Calculated properties

ScAlV2O8 [I-4m2] / PET-OMAD-S (machine-learned potential) (remark: doubtful: the cell and its end members may not have kept one structure) / E_mix (ref. ScVO4 and AlVO4, both I41/amd): 42.66 meV/atom